Within HSE06, Si_Ga near the SiO2/GaN polar-face interfaces (3.3 Å into the GaN from interface 1, the Ga face, (0001), of GaN against SiO2, at a site bonded to 4 N) (remark: one site in one model; this method missed its lab check) is found to have a trap energy ET − Ev in GaN band-edge reference, vertical transition 0 → +1 of 1.85 eV, an ionic relaxation energy in charge state +1 after a vertical transition from charge state 0 of 1.09 eV and a 1D configuration coordinate offset ΔQ, charge states +1/0 of 3.8 amu^½ Å. Within HSE06, an N vacancy near the interface of pseudomorphic Al0.5Ga0.5N on GaN(0001) (3.6 Å into the GaN from interface 2, the N face, (000-1), of GaN against Al0.5Ga0.5N, at a site bonded to 4 Ga) (remark: one site in one model; a metastable level; this method missed its lab check) is found to have a trap energy ET − Ev in GaN band-edge reference, vertical transition +3 → +2 of 1.51 eV, an ionic relaxation energy in charge state +2 after a vertical transition from charge state +3 of 0.97 eV, a trap energy ET − Ev in GaN band-edge reference, vertical transition +2 → +3 of -0.35 eV, an ionic relaxation energy in charge state +3 after a vertical transition from charge state +2 of 0.90 eV and a 1D configuration coordinate offset ΔQ, charge states +3/+2 of 4.0 amu^½ Å.